Computed values

cubic PbTiO3(110) on top of α-SrTa2O6(100) / r2SCAN+rVV10 with HSE06 band edges / valence band offset Ev(PbTiO3) − Ev(SrTa2O6): 1.16 eV / conduction band offset Ec(PbTiO3) − Ec(SrTa2O6): -0.94 eV
P63mc GaN(10-10) on R3m Sb2TeSe2(0001) / r2SCAN+rVV10 with HSE06 band edges / valence band offset Ev(GaN) − Ev(Sb2TeSe2): -1.15 eV / conduction band offset Ec(GaN) − Ec(Sb2TeSe2): 1.55 eV
tetragonal InGaAs2(100) [zincblende (110)] on top of monoclinic XeF3(010) / r2SCAN+rVV10 with HSE06 band edges / valence band offset Ev(InGaAs2) − Ev(XeF3): 3.17 eV / conduction band offset Ec(InGaAs2) − Ec(XeF3): -0.51 eV
Fd-3m Ge(100) on I4/mmm Sr2ZnN2(001) / r2SCAN+rVV10 with HSE06 band edges / valence band offset Ev(Ge) − Ev(Sr2ZnN2): 1.51 eV / conduction band offset Ec(Ge) − Ec(Sr2ZnN2): 0.56 eV
C54 RuAl2(111) on top of cubic GaSb(110) / r2SCAN+rVV10 with HSE06 band edges / valence band offset Ev(RuAl2) − Ev(GaSb): 0.40 eV / conduction band offset Ec(RuAl2) − Ec(GaSb): 0.38 eV
Fm-3m PbS(100) on Pm-3m SrZrO3(100) / r2SCAN+rVV10 with HSE06 band edges / valence band offset Ev(PbS) − Ev(SrZrO3): 1.99 eV
tetragonal CdSnP2(110) on top of cubic AlAs(110) / hybrid DFT (HSE06) (remark: not checked against measurements) / valence band offset Ev(CdSnP2) − Ev(AlAs): 0.20 eV / conduction band offset Ec(CdSnP2) − Ec(AlAs): -0.58 eV
cubic SiGe(110) on top of orthorhombic perovskite BaTiO3(010) / r2SCAN+rVV10 with HSE06 band edges / valence band offset Ev(SiGe) − Ev(BaTiO3): 3.32 eV / conduction band offset Ec(SiGe) − Ec(BaTiO3): 0.82 eV